Simulation summary

DFT-PBE run on perovskite cesium cadmium fluoride, biaxial ε∥ = +2%, (111) plane finished: cell volume per atom = 19.3 Å3/atom
HSE03 run on Co₂WMoO₈ in P2, monoclinic finished: computed energy gap = 2.25 eV
DFT-PBE run on InGaAlP3 in Imm2, +2% biaxial strain in the (001) plane finished: cell volume per atom = 23.0 Å3/atom
SevenNet-0 (machine-learned potential) run on Zr₆NiZn in Pm3̄, cubic finished: cell volume per atom = 20.3 Å3/atom